* LiMg2 in P-3m1, Pb substituting for Mg (next to 12 Mg), 1 in 16: GGA-PBE (remark: doubtful) density of states within about 0.4 eV of the Fermi level 0.392 states/eV per atom
* TiNiSi₂ in Pmmm, Ta at the Ti position, 12.5% Ta-doped, +1.5% (010) epitaxial strain ({110} in tetragonal indexing): GGA-PBEsol density of states within about 0.4 eV of the Fermi level 0.511 states/eV per atom
* Ga₄N₃As in P3m1, Ge at the As position, 1 of 4 replaced: GGA-PBEsol density of states within about 0.4 eV of the Fermi level 0.096 states/eV per atom
* Ti₂CN in P4/mmm, Zr at the Ti position (next to 4 C and 2 N), 1 of 16 replaced: r²SCAN density of states within about 0.4 eV of the Fermi level 0.292 states/eV per atom
* PdNi₂ in I4/mmm: GGA-PBE density of states within about 0.4 eV of the Fermi level 1.484 states/eV per atom, spin polarisation near the Fermi level -64.53 %, largest spin moment on one atom 0.746 μB
* IrRh2Al3 in C2/m, Ge substituting for Al (next to 2 Ir and 6 Rh), 1 in 12: GGA-PBE density of states within about 0.4 eV of the Fermi level 0.352 states/eV per atom
* Si₃C in P3m1, P at the C position, 25% P substitution: r²SCAN density of states within about 0.4 eV of the Fermi level 0.148 states/eV per atom
* NbWCo₄ in F4̄3m: GGA-PBEsol density of states within about 0.4 eV of the Fermi level 1.572 states/eV per atom, spin polarisation near the Fermi level -5.92 %, largest spin moment on one atom 0.231 μB